DFT results

When Ca on C's site in C (space group Fd-3m) (charge -2) is calculated with DFT (PBEsol) (remark: from a small supercell, whose images affect the defect strongly), the shortest Ca–C distance around Ca (×4) is 1.95 angstrom and the radial force constant kr between Ca and each of its 4 nearest C neighbours is 25.4 eV/Å².